Simulation summary

formula  space group  case  theory  remark  ionisation energy [eV]
Sr2Mn2O5 (110)  Pbam, No. 55  top layer MnO, then Sr, from the bulk band edges  r²SCAN+U  -  4.48
LiNdTi2O6 (100)  Pmc21, No. 26  top layer half a plane of LiO, then O, from the bulk band edges  r2SCAN  4f levels left out  7.55
Rb2Be2Si2O7 (010)  Pnn2, No. 34  top layer Si, then Be2O6, from the bulk band edges  r2SCAN  -  6.55
Gd2Ti2O7 (110)  Cmc21, No. 36  top layer O, then Ti, from the bulk band edges  r2SCAN  -  6.59
DyZnPO  R-3m  (10-14) surface, ending in ZnO over P, from the bulk band edges  HSE06  4f levels left out  4.51
La3Si6N11 (111)  P4bm, No. 100  top layer half a plane of N, then 2 La, from the bulk band edges  r2SCAN  -  4.35
PbCrO(BO3)  Pnma, No. 62  (101)-oriented surface, top layer O, then B, Pb, 2 O, Pb and O, from the bulk band edges  HSE06  -  6.56
ordered ZnSe0.25S0.75 (11-20)  R3m, No. 160  top layer Zn4SeS3, then Zn4SeS3, from the bulk band edges  r2SCAN  -  5.93